Simulation summary

crystal  case  functional  remark  passivation reaction energy (negative if exothermic) exchanging atoms with graphite and H2 molecules (Fermi level at mid-gap of GaN) [eV]  energy of passivation by CH$_{4}$ with release of 1/2 H$_{2}$ (exothermic if negative), Fermi level at mid-gap of GaN [eV]
N3≡Si• + CH$_{3}$ near the polar-face Si$_{3}$N$_{4}$/GaN interface  interface 2 between GaN (N face, (000$\bar{1}$)) and amorphous Si$_{3}$N$_{4}$, 1.0 Å into the Si$_{3}$N$_{4}$  DFT (r2SCAN)  one site in one model; the site was built around H, so may be tight; a lower structure may be missing; not checked against measurements  -0.28  0.96